{"compound": "interstitial Ir in amorphous SiOCN containing 11% H", "system": "charge 0 e, most stable site in each amorphous cell, cell-averaged", "method": "HSE06 on r²SCAN geometries", "remark": "not checked against measurements; the glass is a bond-switching model", "formation energy with μ_Ir set to the energy of an isolated Ir atom [eV]": -3.85}
{"compound": "F⁻-mediated splitting of Zr(OH)3-OZr(OH)3 (ZrO2 model cluster) at its Zr–O bond under aqueous conditions", "system": "1 M etchant, 2 more waters treated explicitly, bond from the metal to the incoming group forms first", "method": "PBE0-D3(BJ)/SMD//B3LYP-D4", "remark": "this method missed its lab check; includes the metal's uptake of water; the metal may hold too few waters; forms with a further bridge, which can be much lower, were left out", "relative Gibbs energy of the post-reaction complex (25 °C, separated reactants as zero) [kJ/mol]": -33.7}
{"compound": "amorphous SiO2 with 4.1 OH/nm²", "system": "band of the Si-O stretch of OH bonded to Si (mixed with the motion of the slab's own bonds; the lower in wavenumber of 2 such; one mode per cell) at the reacting site after the step O-H* + O-HfI3* → (O)2HfI2* + HI (earlier: HfI4 binds at O-H and loses I as HI), 1.5 nm² surface cell", "method": "rev-vdW-DF2", "remark": "not checked against measurements; one small patch, and a learned potential made the glass; the product may have lower forms", "IR intensity per cell with the field normal to the surface [km/mol]": 0.1}
{"compound": "bare θ-TaN(0001), ending in Ta", "system": "surface Ta atom (bonded to 3 N, and to Cl of the adsorbate; level with the adsorbate-free surface's top heavy atom; one of 2 alike) beside reacted SiMe3Cl (split into C2H6Si (on Ta), CH3 (on Ta) and Cl (on Ta)), adsorbed at an areal density of 1.12/nm²", "method": "r²SCAN ΔSCF on r²SCAN+rVV10 geometries", "remark": "its lab check passed, but had no case like this; the surface is metastable, as it has a lower form; its calibration, in a metal, may not carry over; other products may be lower", "binding energy of the Ta 4f7/2 photoemission line (zero at the Fermi level, calibrated using one measured line) [eV]": 22.72}
{"compound": "(111)-oriented polar orthorhombic ZrO2 (space group Pca2_1) between short-circuited (0001)-oriented ruthenium electrodes", "system": "6 cation planes thick, hcp Ru strained to fit the film, abrupt single-domain model, polarization counted from cubic fluorite, with 1/2 O removed for each outermost cation at its top interface, at the top electrode", "method": "r²SCAN+rVV10", "remark": "this method missed its lab check; includes any change in the interface's bonding", "electron barrier with polarization pointing away from the electrode minus that with it pointing toward the electrode [eV]": 0.01, "effective interfacial screening length [Å]": 0.001}
{"compound": "[WO3(C2H4O2)(H2O)]²⁻(aq)", "system": "distorted octahedral, singlet, ligand bound by 2 alcohol O; ligand, in any protonation state: ethylene glycol", "method": "ωB97M-V/SMD//B3LYP-D4 with no outer waters", "lowest Wiberg bond order from W to the ligand's alcohol O": 0.51, "highest Wiberg bond order from W to the ligand's alcohol O": 0.53, "smallest Wiberg bond order between W and an oxo ligand": 1.33, "highest WBI among the W–oxo bonds": 1.44, "Wiberg bond order between W and coordinated water": 0.09}
{"compound": "the aqueous cleavage of the Si-Si bond of SiH-Si at a corner of a ten-atom cage cut from silicon and capped with H, as on a (111) face (a cluster model of silicon) by F⁻ with NH4⁺", "system": "3 further explicit waters, etchant at 1 mol/L, its parts already together, direct path with no adduct", "method": "PBE0-D3(BJ)/SMD//B3LYP-D4", "remark": "this method missed its lab check; the change with temperature is unreliable; rough, as its top isn't a saddle; B3LYP-D4 and ωB97M-V disagree, so the saddle may be misplaced", "log10 of the pseudo-first-order Eyring rate constant per bond in s⁻¹ at 80 °C and 1 mol/L preassociated etchant": -6.7}
{"compound": "silicon on the aluminum site near the interface of a-Al2O3 on a-SiO2", "system": "1.7 Å into the amorphous Al2O3 from interface 2, at a site bonded to 4 O, Fermi level at the VBM of amorphous Al2O3, against Si and fcc Al", "method": "HSE06", "remark": "one site in one model; a hybrid's energy for a metal is a doubtful reference; not checked against measurements", "E_form(q = 0) [eV]": 3.07}